Calculated properties

Compound  System  Functional  Remark  Result
monoclinic Ga2O3  defect pair of the O vacancy and Ti substituting for Ga, Ga site with 6 O neighbours at a mean 2.00 Å and O site with 4 Ga neighbours at a mean 2.01 Å, magnetic moment 1 μ_B at q = +2 and 0 μ_B at q = +1, metastable configuration at q = +1  DFT-HSE06  one charge is never the lowest (negative U); it has rearranged away from the named sites; the pair isn't bound at some charges; such energies were too low in their lab check  vertical photoionization energy for electron emission from charge state +1 2.97 eV
baddeleyite-type HfO2  defect pair of Zr substituting for Hf and La substituting for Hf, overall spin moment 2 μB when the defect charge is +1, 1 μB when it is 0  DD-r2SCAN  the host also self-traps holes; such values missed their lab check  vertical excitation energy from the VBM to the defect level, initial charge state +1 2.21 eV